Calculated properties

Calculations on V_Si plus added H close to the interface between Si₄O₅N₂ and Si(001) (Si side of interface 1, d = 1.0 Å) with r2SCAN (remark: one site in one model; the defect moves or rebonds away from this site; not checked against measurements) yield a binding energy of H relative to a free H atom (positive if bound), charge state 0 before and after binding of 3.17 eV and an E_b vs. free H atom (E_F = E_C of Si, positive if bound) of 3.17 eV.
Calculations on Si on Ga's site with added H near the interface of Al2O3 on Al0.25Ga0.75N(0001) (3.4 Å into the Al₀.₂₅Ga₀.₇₅N from its (0001) gallium-face interface with Al₂O₃ (interface 1)) with r2SCAN (remark: one site in one model; the passivant doesn't stay bonded at the defect; not checked against measurements) yield a binding energy of H relative to a free H atom (positive if bound), charge state +1 before and after binding of 0.13 eV, a binding energy with respect to free atomic hydrogen (positive if favorable) for a Fermi level at the Al₀.₂₅Ga₀.₇₅N valence band edge of 2.47 eV and a H binding energy relative to the gas-phase atom (positive when bound, E_F midway between the VBM and CBM of Al₀.₂₅Ga₀.₇₅N) of 1.02 eV.
Calculations on oxygen vacancy with incorporated hydrogen near the interface between amorphous HfO₂ and the amorphous InGaZnO₄ beneath it (0.8 Å deep in a-InGaZnO₄, measured from interface 1) with HSE06 (remark: one site in one model; includes a wider rearrangement of the stack; the passivant doesn't stay bonded at the defect; not checked against measurements) yield a binding energy of H relative to a free H atom (positive if bound), charge state +1 before and after binding of 3.78 eV.
Calculations on a Si vacancy with added H near the interface of pseudomorphic Si0.75Ge0.25 on Si(001) (Si side of interface 1, d = 3.4 Å) with HSE06 (remark: one site in one model; a nearby site is lower; a lower state of another sort isn't counted; not checked against measurements) yield a binding energy of H relative to a free H atom (positive if bound), charge state 0 before and after binding of 3.06 eV, a binding energy with respect to free atomic hydrogen (positive if favorable) for a Fermi level at the Si₀.₇₅Ge₀.₂₅ valence band edge of 3.06 eV and a H binding energy relative to the gas-phase atom (positive when bound, E_F midway between the VBM and CBM of Si₀.₇₅Ge₀.₂₅) of 3.06 eV.
With HSE06, we obtain for the H-decorated N vacancy close to the interface of Si₃N₄ on Si(001) (2.1 Å deep in a-Si₃N₄, measured from interface 1) (remark: one site in one model; a lower state of another sort isn't counted; not checked against measurements) a binding energy of H relative to a free H atom (positive if bound), charge state +1 before and after binding of 2.10 eV.
Calculations on O-site N with added H close to the a-Al₂O₃/a-InGa₃Zn₂O₈ interface (0.2 Å deep in a-InGa₃Zn₂O₈, measured from interface 1) with r2SCAN (remark: one site in one model; the passivant doesn't stay bonded at the defect; its depth differs with its charge; not checked against measurements) yield a binding energy of H relative to a free H atom (positive if bound), charge state +1 before and after binding of 3.83 eV.
With HISS, we obtain for a Si vacancy with added H near the interface of pseudomorphic Si0.5Ge0.5 on Si(001) (Si side of interface 1, d = 3.4 Å) (remark: one site in one model; not checked against measurements) a binding energy of H relative to a free H atom (positive if bound), charge state +1 before and after binding of 3.19 eV, a binding energy of H relative to a free H atom (positive if bound), charge state 0 before and after binding of 3.37 eV, a binding energy of H relative to a free H atom (positive if bound), charge state -2 before and after binding of 2.89 eV, a binding energy with respect to free atomic hydrogen (positive if favorable) for a Fermi level at the Si₀.₅Ge₀.₅ valence band edge of 3.37 eV and an energy gain on capture of a neutral H atom from vacuum (Fermi level at the Si₀.₅Ge₀.₅ conduction-band minimum, positive if exothermic) of 2.89 eV.
With r2SCAN, we obtain for an O vacancy with added H near the interface of amorphous Al2O3 on amorphous InGaZnO4 (0.4 Å into the amorphous Al2O3 from interface 2) (remark: one site in one model; the defect moves or rebonds away from this site; an unsure charge correction; a lower structure may be missing; the passivant doesn't stay bonded at the defect; its depth differs with its charge; not checked against measurements) a binding energy E_b referenced to an isolated H atom, positive for a bound state, for the Fermi level at the valence band maximum of amorphous InGaZnO₄ of 4.61 eV, a detachment energy of hydrogen as a free atom when the Fermi level lies at midgap of amorphous InGaZnO₄ of 3.86 eV and a binding energy of H relative to a free H atom (positive if bound), Fermi level at the CBM of amorphous InGaZnO₄ of 3.10 eV.
Calculations on As on Ga's site with added H near the interface of Al2O3 on cation-terminated In0.5Ga0.5As(001) (0.6 Å into the In0.5Ga0.5As from interface 1, the upper cation-terminated (001) face of In0.5Ga0.5As against Al2O3) with r2SCAN (remark: one site in one model; not checked against measurements) yield a binding energy of H relative to a free H atom (positive if bound), charge state -1 before and after binding of 2.63 eV.
Calculations on O-site N with added H close to the a-SiO₂/a-InGaZnO₄ interface (1.1 Å deep in a-InGaZnO₄, measured from interface 2) with r2SCAN (remark: one site in one model; not checked against measurements) yield a binding energy of H relative to a free H atom (positive if bound), charge state 0 before and after binding of 4.67 eV, a binding energy E_b referenced to an isolated H atom, positive for a bound state, for the Fermi level at the valence band maximum of amorphous InGaZnO₄ of 4.67 eV, a detachment energy of hydrogen as a free atom when the Fermi level lies at midgap of amorphous InGaZnO₄ of 4.40 eV and a binding energy of H relative to a free H atom (positive if bound), Fermi level at the CBM of amorphous InGaZnO₄ of 3.65 eV.
Calculations on the B_C–H complex near the interface between SiO₂ and the polar faces of 4H-SiC (1.3 Å from the SiO₂/4H-SiC(0001) Si-face interface (interface 1), on the 4H-SiC side) with HISS (remark: one site in one model; includes a wider rearrangement of the stack; its depth differs with its charge; not checked against measurements) yield a binding energy of H relative to a free H atom (positive if bound), charge state +1 before and after binding of 4.38 eV.
With r2SCAN+rVV10, we obtain for an O dangling bond (backed by one Al) with added H near the interface of amorphous Al2O3 on monolayer MoS2 (0.3 Å deep in a-Al₂O₃, measured from interface 2) (remark: one site in one model; includes a wider rearrangement of the stack; the carrier is trapped on other atoms nearby; a lower structure may be missing; a form with H as a separate proton is probably lower; not checked against measurements) a binding energy of H relative to a free H atom (positive if bound), charge state 0 before and after binding of 4.87 eV.
Calculations on a Ga vacancy with added H near the interface of SiO₂ on the polar faces of GaN (3.3 Å into the GaN from its (0001) gallium-face interface with SiO₂ (interface 1)) with HISS (remark: one site in one model; the defect moves or rebonds away from this site; an unsure charge correction; not checked against measurements) yield a binding energy of H relative to a free H atom (positive if bound), charge state +4 before and after binding of 4.40 eV and a binding energy with respect to free atomic hydrogen (positive if favorable) for a Fermi level at the GaN valence band edge of 4.40 eV.
Calculations on an interfacial N dangling bond backed by three Ga, with H added, in Si₃N₄ on the polar faces of GaN (1.0 Å into the GaN from its (000-1) nitrogen-face interface with Si₃N₄ (interface 2)) with r2SCAN (remark: one site in one model; a lower structure may be missing; not checked against measurements) yield a binding energy of H relative to a free H atom (positive if bound), charge state 0 before and after binding of 4.77 eV, a binding energy with respect to free atomic hydrogen (positive if favorable) for a Fermi level at the GaN valence band edge of 4.77 eV, a H binding energy relative to the gas-phase atom (positive when bound, E_F midway between the VBM and CBM of GaN) of 4.42 eV and an energy gain on capture of a neutral H atom from vacuum (Fermi level at the GaN conduction-band minimum, positive if exothermic) of 3.24 eV.
With r2SCAN, we obtain for the H-decorated N_O defect in the near-interface region of a-Al₂O₃ on bixbyite In₂O₃(001) (distance to interface 1: 2.5 Å, bixbyite In₂O₃ side) (remark: one site in one model; includes a wider rearrangement of the stack; an unsure charge correction; the passivant doesn't stay bonded at the defect; its depth differs with its charge; not checked against measurements) a binding energy of H relative to a free H atom (positive if bound), charge state +5 before and after binding of 4.28 eV, a binding energy of H relative to a free H atom (positive if bound), charge state +4 before and after binding of 3.18 eV and a binding energy with respect to free atomic hydrogen for a mid-gap Fermi level in bixbyite-type In₂O₃ (positive means favourable) of 3.79 eV.
Calculations on O-site C with added H close to the a-HfO₂/a-In₂O₃ interface (2.3 Å deep in a-In₂O₃, measured from interface 1) with HSE06 (remark: one site in one model; includes a wider rearrangement of the stack; an unsure charge correction; the passivant doesn't stay bonded at the defect; its depth differs with its charge; not checked against measurements) yield a binding energy E_b referenced to an isolated H atom, positive for a bound state, for the Fermi level at the valence band maximum of amorphous In₂O₃ of 4.91 eV, a detachment energy of hydrogen as a free atom when the Fermi level lies at midgap of amorphous In₂O₃ of 3.89 eV and a binding energy of H relative to a free H atom (positive if bound), Fermi level at the CBM of amorphous In₂O₃ of 2.88 eV.